bare Mo(110) slab, reaction Ru(EtCp)2 → C14H17Ru* + H* (by C-H scission; Ru(EtCp)2 = bis(ethylcyclopentadienyl)ruthenium) at a full inhibitor layer of ethanol (bound by EtOH → C2H5O* + ½ H2; 5.9 per nm²), 1.54 nm² cell by r2SCAN+rVV10 (remark: an unconfirmed saddle) => q_Bader of the reacting Mo atom at the transition state 0.26 e, q_Bader of the reacting C atom at the transition state -0.23 e, q_Bader of the reacting H atom at the transition state -0.17 e
atomic C adsorbed on Si-terminated CoSi2(111) by rev-vdW-DF2 (remark: the surface itself rearranges) => net QTAIM charge on the adsorbate -1.67 e, ΔWF on adsorption, 1.12 nm² per adsorbate -0.14 eV, highest harmonic wavenumber of the adsorbate 813 cm-1
YCuSb2 (P4/nmm, tetragonal), r2SCAN structure by HSE06 hybrid DFT => average carrier speed at the Fermi level 10.9 ×10⁵ m/s
shorted Hf0.5Zr0.5O2-based FeCAP (Pca21 phase, (001) orientation) with Rh(001) electrodes, 8 cation planes thick, ordered alloy, fcc Rh strained to fit the film, abrupt single-domain model, polarization counted from cubic fluorite, planes counted from the interface that the polarization points away from by r2SCAN+rVV10 (remark: not checked against measurements; the electrode is strained by up to 6.2%; an electrode reconstructed) => layer-resolved density of states at E_F for cation layer 7 0.0062 per eV per cation, layer-resolved density of states at E_F for cation layer 8 0.097 per eV per cation